Computed values

With LAK on r2SCAN geometries, we obtain for a Ga atom (neighbours O at 1.87, 1.88, 2.08 and 2.09 Å; nearest metal Zn at 2.85 Å; 1.94 Å from the defect) with the most spin in its sphere at an O vacancy (charge +1; the missing O was bonded to 1 Ga and 3 Zn; nearest metals Ga at 1.9 Å, Zn at 2.2 Å, Zn at 2.3 Å, Zn at 2.5 Å and Zn at 3.5 Å) in amorphous Ga-Zn oxide (Ga:Zn = 1:2) (remark: not checked against measurements; a learned potential made the glass; it may ionize in a larger cell; the isotropic part lacks core polarization; this form is never the stable one in HSE06) an a$_{iso}$ for ⁶⁹Ga of 2613 MHz, a ⁶⁹Ga hyperfine tensor eigenvalue closest to zero of 2552 MHz, a ⁶⁹Ga HFC tensor principal value of intermediate magnitude of 2557 MHz and a largest-magnitude principal component of the gallium-69 hyperfine interaction of 2729 MHz.

Calculations on an O atom (bonded to 3 In and 1 Zn; 3.14 Å from the defect) at an O vacancy holding two H (charge +2; as one H on metal and a hydroxyl; the missing O was bonded to 3 In; nearest metals In at 2.0 Å, In at 2.2 Å, In at 2.2 Å, Ga at 3.0 Å and Zn at 3.1 Å) in amorphous In-Ga-Zn oxide (In:Ga:Zn = 4:2:3) with r2SCAN (remark: such values missed their lab check; a learned potential made the glass) yield a ¹⁷O quadrupole coupling constant (C_Q) of -3.83 MHz and an electric field gradient asymmetry parameter of 0.54.